DFT results

- rhombohedral SrMnF6 (R-3m, no. 166): HSE calculated Eg 5.13 eV
- tetragonal K2NaNbSe4(100) slab (I-42m, no. 121), film 15.9 angstroms in thickness: HSE (remark: doubtful: the cells may differ in a second way, such as a distortion that only some of them made, so their differences needn't come from the stated change) calculated Eg 2.48 eV
- Y2NiZn, (110)-oriented film, thickness of about 10 Å, with substitution of the outermost Y by Lu: HSE calculated Eg 0.00 eV
- orthorhombic Ta5Ru6Pt (Immm, no. 71): HSE12s calculated Eg 0.00 eV
- cubic YPo(001) slab (Fm-3m, no. 225), film 9.4 angstroms in thickness: HISS calculated Eg 0.00 eV
- rhombohedral Cd3ZnS3Te(11-20) slab (R3m, no. 160), film 12.4 angstroms in thickness: GGA-PBEsol calculated Eg 1.13 eV
- La2OSe2 (Cmc21), (110) surface, 16.1 Å film: HISS calculated Eg 2.52 eV
- AgAuCuSn, (010)-oriented film, thickness t ≈ 9 Å (ordered-cell indices), In substitution at the outermost Ag sites: MGGAC calculated Eg 0.00 eV
- AgCuAl2S4 (I-42m): sX-LDA calculated Eg 2.43 eV
- tetragonal HoPd2Si2 (I4/mmm, no. 139): HSE calculated Eg 0.00 eV
- monoclinic Sr5N2S2(110) slab (C2/m, no. 12), film 13.4 angstroms in thickness: r²SCAN+D3(BJ)+SOC calculated Eg 1.01 eV
- SrAg2GaS4, (100)-oriented film, ~10 Å thick, indexed on the ordered crystal's axes: HSE calculated Eg 0.00 eV
- monoclinic Sc2Bi2Sb2Te9 (Cm, no. 8): vdW-DF-cx calculated Eg 0.58 eV
- tetragonal SrAu2ZnSn(100) slab (I-4m2, no. 119), film 8.8 angstroms in thickness: SG4 calculated Eg 0.00 eV
- tetragonal Pt4NiAu(101) slab (P4/mmm, no. 123), film 10.7 angstroms in thickness: mBEEF calculated Eg 0.00 eV
- BaPdIn (C2/m), (001) surface, 22.8 Å film: HISS calculated Eg 0.00 eV
- hexagonal CdO(0001) slab (P63/mmc, no. 194), film 9.5 angstroms in thickness: OFR2 calculated Eg 0.36 eV; vs lab value: bulk CdO (rocksalt, Fm-3m): band gap 0.84 eV (300 K, indirect)
- Ca3Mg2Al7, (100)-oriented film, ~14 Å thick, indexed on the ordered crystal's axes: SCAN+rVV10 calculated Eg 0.00 eV
- orthorhombic SbAsTe3 (Pnma, no. 62), 2D sheet, layer count 1: HSE06+D3 calculated Eg 1.10 eV
- CaAg2In, (10-10)-oriented film, ~8 Å thick, indexed on the ordered crystal's axes: r²SCAN calculated Eg 0.00 eV
- monoclinic Mg2PtAg3O6 (C2/m, no. 12): GGA-PBEsol calculated Eg 0.00 eV
- trigonal Sc2Ni6Si (P-3m1, no. 164): HSE calculated Eg 0.00 eV
- orthorhombic Zn2InAsN4 (Pmn21, no. 31): HSE calculated Eg 2.25 eV
- rhombohedral HgZn3S3Se(11-20) slab (R3m, no. 160), film 9.8 angstroms in thickness: HSE calculated Eg 2.47 eV